First-principles data

Compound  Space group  Case  Functional  Remark  Result
bixbyite diindium trioxide  Ia-3, #206  Al on the In site, In site with O coordination number 6 and average bond distance 2.18 Å, supercell moment 1 μB for charge +1, 0 μB for charge 0, metastable atomic arrangement for charge +1  DD-r2SCAN + one-dimensional multiphonon theory with HSE06 coupling  the host also self-traps holes; from an extrapolated curve; such values missed their lab check badly, and real capture can be far faster  direct multiphonon capture cross-section at 300 K (hole capture at charge 0) 7.3e-15 cm²
amorphous mixed oxide of indium, gallium and zinc in the atomic proportions 1:3:6  -  42 Zn atoms, quenched sample no. 4, free of defects  DFT-r2SCAN  such values missed their lab check; a learned potential made the glass  mean size of the quadrupole coupling C_Q of ⁶⁷Zn (over all) 22.8 MHz; mean size of the quadrupole coupling C_Q of ⁶⁷Zn (over the 33 bonded to 4 O) 22.8 MHz; mean size of the quadrupole coupling C_Q of ⁶⁷Zn (over the 7 bonded to 5 O) 18.9 MHz
charge-compensated La-doped tetragonal HfO2 (P42/nmc) with La on 18.8% of cation sites and vacancies on 4.69% of O sites  -  zero pressure, one Hf26La6O61 SQS  r2SCAN+rVV10  the tetragonal cell is distorted, and is tetragonal only on average  mean Bader charge of La 2.15 e; mean Bader charge of Hf 2.72 e; mean Bader charge of O -1.37 e
wurtzite-structure AlN containing 4.17 at.% calcium and 4.17 at.% hafnium relative to total cations  -  zero pressure, one Al44Ca2Hf2N48 SQS  DFT-r2SCAN  the same calculation in r2SCAN+rVV10 missed its lab check  optical permittivity perpendicular to c 4.37; optical permittivity along c 4.58
reaction Ni(CH2CHCH2)Cp(g) + 1/2 Si2H6(g) → NiSi(s) + 8/5 CpH(g) + 17/10 H2(g)  -  -  ωB97M-V with measured sublimation enthalpies and rev-vdW-DF2's formation energy of the solid  this method missed its lab check  reaction enthalpy at 298 K -2.16 eV
gaseous MoClBr3⁺  -  doublet, cation of: tribromochloromolybdenum  ωB97X-D3(BJ)  -  Hirshfeld charge on the Mo atom 0.65 e; Hirshfeld charge on the Cl atom 0.04 e; Hirshfeld charge on each Br atom 0.11 e; Hirshfeld spin population on the Mo atom 0.74; Hirshfeld spin population on the Cl atom 0.06; Hirshfeld spin population on each Br atom 0.06
gaseous BO(OH)⁺  -  doublet, cation of: hydroxooxoboron  ωB97X-D3(BJ)  -  harmonic wavenumber (mode 1 of 6 in ascending order) 392 cm-1; harmonic wavenumber (mode 2 of 6 in ascending order) 408 cm-1; harmonic wavenumber (mode 3 of 6 in ascending order) 591 cm-1; harmonic wavenumber (mode 4 of 6 in ascending order) 1012 cm-1; harmonic wavenumber (mode 5 of 6 in ascending order) 1955 cm-1; harmonic wavenumber (mode 6 of 6 in ascending order) 3734 cm-1
Si-terminated IrSi(011) slab (axes b < a < c) carrying adsorbed SiF2I  -  -  rev-vdW-DF2  some starts fell apart, so it may be short-lived  shortest bond from adsorbate Si to surface Ir 2.29 Å; shortest bond from adsorbate I to surface Si 2.70 Å; F-Si bond length within the adsorbate 1.61 Å; Si-I bond length within the adsorbate 2.68 Å
amorphous Si2N2O with 1.7 NH2, 3.4 OH and 3.4 NH per nm²  -  PH3 adsorbed, 1.18 nm² cell  HSE06-D3(BJ)//r2SCAN+rVV10  not checked against measurements; one patch of a glass that a learned potential made; the slab has a lower form  molecular adsorption energy (negative if bound) -0.41 eV
otherwise H-terminated Si(110)  -  band of the Si-H stretch of SiH3 bonded to Si (2 modes per cell) at the reacting site after the step Si2H6(g) → Si2H5* + H* (at two bonded surface atoms (bare Si and bare Si)), 1.3 nm² surface cell  rev-vdW-DF2  not checked against measurements; the product may have lower forms  infrared intensity (per cell, field normal to the surface) 69 km/mol
wurtzite Ga0.75Sc0.25N with La on 4.17% of the cation sites  -  stress-free, one quasi-random Ga34Sc12La2N48 cell  r2SCAN+rVV10  -  effective coordination number of N 3.8; mean bond length of N 1.987 Å
iridium  Fm-3m, #225  copper replacing iridium at the 60-degree (1/2)⟨110⟩ dislocation, 1/2⟨110⟩(111) slip system, dislocation line along ⟨110⟩, one defect every 8.1 Å along the dislocation  DFT-PBEsol  -  distance from Cu to its nearest atom (in the bulk) 2.7 Å; Löwdin charge of Cu (in the bulk) 0.56 e